Task: estimate the r2SCAN+rVV10 result for a shorted capacitor of wurtzite Al0.86Sc0.14N (0001) between N-ended MoN(0001) electrodes (8 cation planes thick, ordered alloy with zigzag chains of the rarer cation, NiAs-type MoN strained to fit the film, abrupt single-domain model, at the interface that the polarization points toward) (remark: not checked against measurements; an electrode reconstructed).
Answer: areal density of Al(film)–Mo(electrode) contacts 4.9 per nm², smallest interatomic separation between film-side Al and electrode-side Mo 3.16 angstrom, average Al(film)–Mo(electrode) contact distance 3.16 angstrom, areal density of Sc(film)–Mo(electrode) contacts 4.9 per nm², smallest interatomic separation between film-side Sc and electrode-side Mo 3.31 angstrom and average Sc(film)–Mo(electrode) contact distance 3.31 angstrom